Computed values

compound & space group & functional & modulus of elasticity in shear [GPa] & modulus of elasticity [GPa] \\
\hline
MgNiAl$_{6}$V$_{8}$O$_{32}$ & P1 & r²SCAN+rVV10 & 44 & 106 \\
MgVSi$_{2}$O$_{6}$ & P2$_{1}$/c & r²SCAN+U & 71 & 177 \\
PtSnGe & F$\bar{4}$3m & r²SCAN & 19 & 55 \\
Cs2CuGaAs2 & P42/m & r²SCAN+rVV10 & 8 & 21 \\